DFT results

Formula  Symmetry  Case  Theory  Result
C22H14N2  P21/c  at 2 GPa  rVV10  electron effective mass m* 1.25 m_e
Pt6InSb  P4/mmm  -  PBEsol  formation energy from the elements -0.31 eV/atom
Cd₃BeSSe₃  No. 156  -  r2SCAN  formation energy from the elements -0.68 eV/atom
Ti₂TaMoC₃  No. 2  -  HSE06  atomic volume 11.6 Å3/atom